At the r²SCAN+rVV10 level, CuBiCsBr₆ (space group P1) shows a cell volume per atom of 33.3 Å³ per atom.